{"compound": "YTi2Si", "space_group": "No. 63", "method": "DFT (r2SCAN)", "density [g/cm³]": 4.45, "energy above competing phases [meV/atom]": 21, "cohesive energy [eV/atom]": 5.07, "states at Fermi level [per eV per atom]": 0.62}
{"compound": "RbYO2", "space_group": "R-3m", "method": "r²SCAN+rVV10", "density [g/cm³]": 5.08, "energy above competing phases [meV/atom]": -133, "cohesive energy [eV/atom]": 5.74}